First-principles data

- tetragonal BaCoAgP (P4/nmm): r²SCAN second-order elastic constant C11 120 GPa, second-order elastic constant C12 32.0 GPa, second-order elastic constant C13 32.8 GPa, second-order elastic constant C33 84.8 GPa, second-order elastic constant C44 10.5 GPa, second-order elastic constant C66 54.5 GPa
- Th(AsO4)Cl (C2/m): r²SCAN second-order elastic constant C11 170 GPa, second-order elastic constant C12 47.9 GPa, second-order elastic constant C13 63.0 GPa, second-order elastic constant C22 193 GPa, second-order elastic constant C23 47.0 GPa, second-order elastic constant C33 168 GPa
- NiPd2Pt2 (I4/mmm): r²SCAN second-order elastic constant C11 366 GPa, second-order elastic constant C12 122 GPa, second-order elastic constant C13 181 GPa, second-order elastic constant C33 278 GPa, second-order elastic constant C44 99.4 GPa, second-order elastic constant C66 61.4 GPa
- monoclinic Ba₃Ca₂Ge₂N₆ (C2/c): r²SCAN second-order elastic constant C44 30.5 GPa, second-order elastic constant C55 26.1 GPa, second-order elastic constant C66 36.6 GPa, second-order elastic constant C15 3.3 GPa, second-order elastic constant C25 -8.8 GPa, second-order elastic constant C35 3.6 GPa
- Ti4SnSbN2 (P-6m2): r²SCAN second-order elastic constant C11 227 GPa, second-order elastic constant C12 139 GPa, second-order elastic constant C13 92.0 GPa, second-order elastic constant C33 253 GPa, second-order elastic constant C44 88.9 GPa
- IrAg2Zn8 (Immm): r²SCAN second-order elastic constant C11 186 GPa, second-order elastic constant C12 87.7 GPa, second-order elastic constant C13 107 GPa, second-order elastic constant C22 136 GPa, second-order elastic constant C23 91.1 GPa, second-order elastic constant C33 124 GPa
- Ba3Al2P4 (Pnma): r²SCAN+rVV10 second-order elastic constant C11 81.8 GPa, second-order elastic constant C12 25.7 GPa, second-order elastic constant C13 32.0 GPa, second-order elastic constant C22 82.7 GPa, second-order elastic constant C23 27.9 GPa, second-order elastic constant C33 91.8 GPa
- orthorhombic Mo₂RhIr (Pmm2): r²SCAN second-order elastic constant C11 588 GPa, second-order elastic constant C12 171 GPa, second-order elastic constant C13 163 GPa, second-order elastic constant C22 584 GPa, second-order elastic constant C23 203 GPa, second-order elastic constant C33 539 GPa
- ludlamite (Fe₃(PO₄)₂·4H₂O): r²SCAN+U second-order elastic constant C44 35.6 GPa, second-order elastic constant C55 30.4 GPa, second-order elastic constant C66 37.4 GPa, second-order elastic constant C15 -11.8 GPa, second-order elastic constant C25 -10.2 GPa, second-order elastic constant C35 -19.4 GPa
- CeBr2Cl6 (C2/c): r²SCAN+rVV10 second-order elastic constant C44 2.2 GPa, second-order elastic constant C55 1.4 GPa, second-order elastic constant C66 0.1 GPa, second-order elastic constant C15 2.0 GPa, second-order elastic constant C25 0.0 GPa, second-order elastic constant C35 -1.9 GPa
- monoclinic MgPSeS₂ (C2/m): r²SCAN+rVV10 second-order elastic constant C46 -1.1 GPa
- hexagonal Sr₆MnN₅ (P6₃/mcm): r²SCAN second-order elastic constant C11 117 GPa, second-order elastic constant C12 50.5 GPa, second-order elastic constant C13 36.1 GPa, second-order elastic constant C33 131 GPa, second-order elastic constant C44 26.5 GPa
- Ta4CoC2 (Cmcm): r²SCAN second-order elastic constant C11 435 GPa, second-order elastic constant C12 225 GPa, second-order elastic constant C13 157 GPa, second-order elastic constant C22 395 GPa, second-order elastic constant C23 175 GPa, second-order elastic constant C33 472 GPa
- triclinic K₆CuSi₂O₈ (P1̄): r²SCAN second-order elastic constant C45 -4.0 GPa, second-order elastic constant C46 -4.2 GPa, second-order elastic constant C56 -2.4 GPa
- monoclinic Lu(OH)₂Br (P2₁/m): r²SCAN+rVV10 second-order elastic constant C44 28.5 GPa, second-order elastic constant C55 23.9 GPa, second-order elastic constant C66 51.7 GPa, second-order elastic constant C15 -18.0 GPa, second-order elastic constant C25 7.1 GPa, second-order elastic constant C35 -3.5 GPa
- rhombohedral CaNiCuGa (R3m): r²SCAN second-order elastic constant C11 175 GPa, second-order elastic constant C12 68.2 GPa, second-order elastic constant C13 22.7 GPa, second-order elastic constant C33 97.2 GPa, second-order elastic constant C44 15.4 GPa, second-order elastic constant C14 1.0 GPa